Simulation summary

With ωB97X-D3(BJ), we obtain for gaseous SiMe(NMe2)3⁺ (doublet, cation of: tris(dimethylamino)(methyl)silane) a widest angle at silicon between two Si–N bonds of 109 degrees.